At the hybrid DFT (HSE06) level, CsLaPbF6 in P321 (P3 order with 40% unlike pairs) shows a theoretical density of 6.213 g/cm3, an average nearest-neighbor distance of 2.457 Å, a lattice parameter a of 6.872 Å and a c-axis lattice parameter of 7.750 Å.